Calculated properties

Na3Zn2SbO6 (C2/m) by DFT (r2SCAN) → E_form -1.78 eV/atom